First-principles data

Compound  Symmetry  System  Method  Remark  Result
gas-phase ion-pair formation e⁻ + MgPhCl → MgPh⁺ + Cl⁻ + e⁻  -  -  CCSD(T)//ωB97X-D3(BJ)  not checked against measurements  thermochemical threshold energy at 0 K 7.93 eV
amorphous HfO2 on amorphous InGaZn4O7  -  O atom (bonded to 3 Zn at 1.97 to 2.08 Å and 1 Hf at 2.12 Å; 2.9 Å from the defect's centre; 0.7 Å into the amorphous InGaZn4O7 from the interface) at an O vacancy (charge +2; 2.7 Å into the amorphous InGaZn4O7 from the interface) in a stack  PBEsol ΔSCF on HSE06 geometries  atoms' shifts narrowly missed their lab check; one small model of the interface; includes a wider rearrangement of the stack  core-level O 1s binding-energy shift (relative to the same atom without the defect) 0.55 eV; initial-state part of the O 1s shift (relative to the same atom without the defect) 0.64 eV; final-state (screening) part of the O 1s shift (relative to the same atom without the defect) -0.09 eV
antipolar orthorhombic (Pbca) HfO2 with Eu on 18.8% of the cation sites and compensating vacancies on 4.69% of the O sites  -  stress-free, one quasi-random Hf26Eu6O61 cell  r2SCAN+rVV10  a more distorted form of the stress-free antipolar phase is lower  volume per cation site 34.36 Å³
SiHI2 adsorbed on Si-terminated NbSi2(10-12) precovered with 3.9 N(CH3)2 per nm²  -  1.53 nm² cell  optB88-vdW//rev-vdW-DF2  the same calculation in rev-vdW-DF2 missed its lab check on clean surfaces; the surface itself rearranges; a bond is so stretched that an adsorbate may be little more than its pieces; the layer rearranges into a higher form than its reference, and a lower one may exist; an adsorbed state may be short-lived  formation energy (against HI(g), SiH4(g) and H2(g)) -1.97 eV; change in adsorption energy from the clean surface (positive if weaker) 0.64 eV
clean (100)-oriented TiN surface  -  N atom (bonded to 2 C and Ta, and to Ti of the surface; one of 3 alike) of intact adsorbed Ta(NMe2)5, coverage 0.86 per nm²  RPBE ΔSCF on r2SCAN+rVV10 geometries  not checked against measurements  core-level N 1s binding-energy shift (relative to N bonded to 2 C and Ta in gaseous Ta(NMe2)5, a mean over 5 such atoms, after adding the adsorbate-free surface's work function) -1.35 eV
aqueous equilibrium [Sb(OH)3] + Br⁻ + H⁺ ⇌ [SbBr(OH)2(H2O)]  -  -  PBE0-D3(BJ)/SMD//B3LYP-D4 with no outer waters and a literature proton hydration energy  not checked against measurements, and ωB97M-V/SMD's mean absolute error on binding constants is 9.3 log units  log10 of the equilibrium constant at 25 °C 6.4
cubic ZnTe (zinc telluride)  F-43m  (110) facet, 19.5 Å slab, relaxed in the 1×1 cell, cut between atomic planes 2.16 Å apart, with Zn and Te outermost on both sides, for the Zn atom 2.25 Å below the outermost atom  r²SCAN  -  outward displacement from the bulk site 0.11 Å; lateral displacement from the bulk site 0.04 Å; Bader charge 0.58 e; shortest Zn-Te distance 2.633 Å
N replacing O, plus added H, near the interface of an amorphous SiO2 layer on amorphous InGaZnO4  -  1.1 Å into the amorphous InGaZnO4 from interface 2  HISS  one site in one model; includes a wider rearrangement of the stack; an unsure charge correction; the passivant doesn't stay bonded at the defect; not checked against measurements  binding energy (positive if bound) relative to a free H atom (Fermi level at the VBM of amorphous InGaZnO4) 5.03 eV
shorted MIM structure with iridium-terminated IrAl(001) plates and a (001)-oriented P4mm KNbO3 insulator  -  16 cation planes thick, ending in NbO2 below and KO above, CsCl-type IrAl strained to fit the film, abrupt single-domain model, polarized toward the top interface, reached by spontaneous reversal from the opposite polarity  r2SCAN+rVV10  not checked against measurements; the electrode is strained by up to 6.1%  out-of-plane strain in the film's middle (relative to the bulk at the same in-plane lattice) -0.4 %
the reaction Al(N(CH3)2)(MeCp)* → Al(MeCp)* + N(CH3)2* on Al-terminated D023-ZrAl3(110)  -  -  harmonic transition-state theory on RPBE//rev-vdW-DF2  -  log10 of the forward rate constant in s⁻¹ (200 °C) 6.5; log10 of the forward rate constant in s⁻¹ (300 °C) 7.7; log10 of the forward rate constant in s⁻¹ (400 °C) 8.6; log10 of the backward rate constant in s⁻¹ (300 °C, per site at unit coverages) 4.4
lone tungsten atom on rhodium (111) carrying 25% of a monolayer of carbon  -  -  GGA-PBEsol  the added element's arrangement is assumed  distance to the nearest C atom (at the easiest hop's saddle) 1.92 Å; height above the clean surface's outermost atom (at the easiest hop's saddle) 0.86 Å; Bader charge (at the easiest hop's saddle) 1.21 e; magnitude of its Hirshfeld spin moment (at the easiest hop's saddle) 0.00 μB
Ti(CH3)Cl adsorbed on Si/Ti-terminated Ti5Si3(0001)  -  -  optB88-vdW//rev-vdW-DF2  the same calculation in rev-vdW-DF2 missed its lab check; the program warned about an electronic state  formation energy (against Ti(s), CH4(g), HCl(g) and H2(g)) -2.62 eV
orthorhombic (Pca2_1) ZrO2(111) ferroelectric capacitor with Ru(0001) electrodes at zero bias  -  6 cation planes thick, hcp Ru strained to fit the film, abrupt single-domain model, polarization counted from cubic fluorite, with 1/2 N added for each outermost cation at its top interface, polarized toward the top interface  RPBE on r2SCAN+rVV10 geometries  not checked against measurements  shift of the top interface's electron barrier from the stoichiometric interface's 0.17 eV
(111) CaF2  -  reaction Ca* + 2 F* + 2 Ga(NMe2)3(g) → Ca vacancy + Ca(NMe2)2(g) + 2 GaF(NMe2)2(g) at a top Ca atom (originally bonded to 7 F), 1.52 nm² cell  r2SCAN+rVV10  this method missed its lab check on which materials etch  overall reaction energy per atom removed 8.42 eV
bare Si(100), with buckled dimers (p(2×2))  -  surface Si atom (bonded to 3 Si, and to C of the adsorbate; 0.3 Å below the adsorbate-free surface's top heavy atom; one of 2 alike) beside intact adsorbed phenol, coverage 0.85 per nm²  r2SCAN ΔSCF on r2SCAN+rVV10 geometries  -  core-level Si 2p3/2 binding energy (from the vacuum level of the adsorbate-free surface, calibrated to one measured line) 104.24 eV; core-level Si 2p3/2 binding-energy shift (relative to the substrate's own line) 0.00 eV; initial-state part of the Si 2p3/2 shift (relative to the substrate's own line) -0.13 eV; final-state (screening) part of the Si 2p3/2 shift (relative to the substrate's own line) 0.13 eV
hydrogenated amorphous silicon carbonitride (SiCN:H) with 21% H (modelled as Si46N32C26H28)  -  reaction Si-N + HCl → Si-Cl + H-N of one molecule with one Si-N bond, at one 1.73 Å bond picked as typical, with the attacked Si bonded to 2 N and 2 C, and the leaving N to 3 Si at angles of 121° and 122° to the bond, at the transition state  r2SCAN+rVV10  the glass is a bond-switching model; the attacked bond doesn't fully break  imaginary wavenumber with the rest of the glass held still 970 cm-1; distance from the attacked Si to the leaving N 1.79 Å; distance from the attacked Si to the molecule's Cl 3.00 Å; distance from the molecule's Cl to the transferred H 1.56 Å; distance from the leaving N to the transferred H 1.41 Å
hydroxylated (1-102) surface of α-Al2O3, with 4.1 terminal and 4.1 bridging OH per square nanometre  -  ordered monolayer of the aminosilane C14H16F17NSi (O-H* + R-SiMe2(NMe2) → O-SiMe2R* + HNMe2, R = 1H,1H,2H,2H-perfluorodecyl), 2.74 molecules per nm², 2 per cell  BEEF-vdW on rev-vdW-DF2 geometries  this kind of calculation missed its lab check; such changes were mostly too negative  change in work function on coating (the step in the vacuum level, with no band bending) 1.00 eV
wurtzite gallium nitride  -  Cd(Ga)–V(Ga) center, net spin 3 μB at charge -1 and 2 μB at charge -2  HISS  the spin is unsure; the pair isn't bound at some charges; such barriers missed their lab check, and real ones can be far lower  Marcus capture barrier (electron capture at charge -1) 0.51 eV; Marcus capture barrier (hole capture at charge -2) 0.73 eV
inward diffusion of O at the Ru(10-11) surface  -  the most weakly bound atom of an adsorbed layer of 10.6 O atoms/nm² (7 per cell), with the others left on the surface, from its most stable site up to 2.15 Å deep to that 2.15 to 4.3 Å deep  r2SCAN+rVV10 on rescaled rev-vdW-DF2 geometries  not checked against measurements; a host atom moved far off its site  overall barrier (without zero-point energy) 2.19 eV
amorphous In-Zn oxide (In:Zn = 5:1)  -  Zn atom (bonded to 4 O at 1.93 to 2.05 Å), defect-free, quenched sample 7  r²SCAN  such values missed their lab check; a learned potential made the glass; the sign means little, as η is near 1  quadrupole coupling C_Q of ⁶⁷Zn 23.2 MHz; field-gradient asymmetry η 0.95
gaseous Si(NH2)4  -  name: tetraaminosilane  G0W0@ωB97X-D3(BJ)//ωB97X-D3(BJ)  -  binding energy of occupied level 7 (counted from the highest, with levels of like energy grouped) 16.7 eV; binding energy of occupied level 8 (counted from the highest, with levels of like energy grouped) 17.7 eV
the aqueous oxidation of the Ge-Ge bond of Ge(OH)2-Ge on an edge of a ten-atom cage cut from germanium and capped with H, as on a (100) face (a cluster model of germanium) by HO2⁻  -  3 further explicit waters, etchant at 1 mol/L, multistep oxidation  ωB97M-V/SMD//B3LYP-D4  this method missed its lab check; ωB97M-V's barriers for Ge and SiGe are far above those from measured etch rates  Gibbs energy barrier at 25 °C (largest rise from the reactants or any minimum reached first) 67.4 kJ/mol; log10 of the Eyring rate per bond in s⁻¹ (25 °C, 1 mol/L of etchant) 1.0; log10 of the second-order Eyring rate constant per bond in L mol⁻¹ s⁻¹ (25 °C, dilute limit) 1.0
NH3 on CH2CHCH2-precovered Ir(111) (2.9 CH2CHCH2/nm²)  -  1.03 nm² cell  rev-vdW-DF2  -  net Bader charge on the adsorbate 0.19 e; work function change on adsorption -0.26 eV; highest harmonic wavenumber of the adsorbate 3423 cm-1
the gas-phase ion-pair formation e⁻ + Cr(C2H4)(CO)4 → Cr(C2H4)(CO)3⁻ + CO⁺ + e⁻  -  -  PBE0-D3(BJ)//ωB97X-D3(BJ)  not checked against measurements; the double hybrid and the other functionals disagree  thermochemical threshold energy at 0 K 14.03 eV
hexagonal La2O3  P-3m1  C on O's site, net spin 0 μB at charge +4 and 1 μB at charge +3, in a metastable form at charge +3  HSE  it has rearranged away from the named sites; one charge is never the lowest (negative U); an unsure charge correction; the host also self-traps holes; such values missed their lab check  emission width at 0 K (hole capture at charge +3) 0.57 eV
normal Si-Si linkage near the interface of Si-lattice-matched strained Si0.5Ge0.5(001) with SiO2  -  1.5 Å into the Si0.5Ge0.5 from interface 1, at a site bonded to 1 Ge + 1 O + 2 Si  r²SCAN  one site in one model; shallow levels aren't counted  stable charge across the gap of Si0.5Ge0.5 0.00 e
gaseous SiFBr3  -  name: tribromofluorosilane  binary-encounter-Bethe (BEB) theory on G0W0 levels//ωB97X-D3(BJ)  this method missed its lab check  peak total electron-impact ionization cross section 15.4 Å²
bixbyite In2O3  Ia-3  Mg on In's site next to a vacancy of In, in its lowest form at each charge  HSE  not checked against measurements  transition level above valence band (0/-1) 1.57 eV; pressure coefficient of the transition level's height above the valence band (0/-1) -14 meV/GPa; pressure coefficient of the transition level's depth below the conduction band (0/-1) 51 meV/GPa
bare W(110)  -  surface W atom (bonded to 10 W, and to 2 C of the adsorbate; 0.1 Å above the adsorbate-free surface's top heavy atom; one of 2 alike) beside intact adsorbed benzotriazole, coverage 0.88 per nm²  RPBE ΔSCF on r2SCAN+rVV10 geometries  its lab check passed, but had no case like this  core-level W 4f7/2 binding energy (from the Fermi level, calibrated to one measured line) 31.29 eV; core-level W 4f7/2 binding-energy shift (relative to the substrate's own line) -0.10 eV
monoclinic hafnia  P2_1/c  In(Hf)–H(i) center, charge -1, spin 1/2, about C1 symmetry, nucleus: Hf with 7 O at 2.04 to 2.24 Å, 3.54 Å from the atom with the most spin  PBEsol on HSE06 geometries  this charge is never the stable one  net spin on the atom (in its Voronoi cell) 0.016 electrons
clean (110)-oriented InAs surface  -  Si atom (in C3H9Si; bonded to 3 C, and to As of the surface) of the adsorbed product of the step SiMe3(NMe2) → SiMe3* + NMe2*, coverage 0.64 per nm²  r2SCAN on r2SCAN+rVV10 geometries  the product may have lower forms  Bader charge of Si (ground state) 2.56 e; Bader charge of Si (with the core hole, counting its charge) 1.35 e; adsorbate's gain of Bader electrons with the core hole (which overstates the charge transfer) 0.86
amorphous SiO2 with 4.1 OH per nm²  -  gain peak (mostly the umbrella of CH3 bonded to C) in the infrared difference spectrum (after less before, reacting groups only, field normal to the surface, 20 cm-1 line width) of the step O-H* + O-Si(nPr)Cl2* → (O)2Si(nPr)Cl* + HCl (earlier: Si(nPr)Cl3 binds at O-H and loses Cl as HCl), 1.5 nm² cell  r2SCAN+rVV10  not checked against measurements; one small patch, and a learned potential made the glass; the product may have lower forms  infrared intensity gained (per cell, as that of one line of the same height) 1.4 km/mol